DFT results

crystal	space group	system	functional	result
AgMgZnInTe4	I-4	-	r²SCAN+rVV10	mean atomic volume 32.0 Å³/atom
KTcO3	Pm-3m, No. 221	-	r2SCAN	rigidity modulus 124 GPa; tensile modulus 308 GPa
InCrBr7	P-1	-	r²SCAN+U+rVV10	mass density 4.51 g/cm³; decomposition energy (negative if stable) 11 meV atom⁻¹
CaNiPd2	P4/mmm	(111) surface	PBEsol	surface energy σ 0.86 J/m2
TiAu6	Pnma, No. 62	-	r2SCAN	magnetic moment 0.00 μ_B/atom
Ti3VMn2C	Fd-3m, No. 227	-	r2SCAN	bulk modulus B_0 128 GPa
(21-31)-oriented TiNb2O6 surface	P321, No. 150	-	r2SCAN	surface energy σ 1.12 J/m2
GaAl2MoTe6	P1, No. 1	-	r²SCAN+rVV10	mass density 5.50 g/cm³; decomposition energy (negative if stable) 43 meV atom⁻¹; E_coh 3.55 eV/atom